compound & space group & functional & remark & heat of formation [eV atom⁻¹] \\
\hline
Y3NiZn2Al3 & P-62m & LAK & doubtful: it includes the strain energy of another functional's geometry & -0.54 \\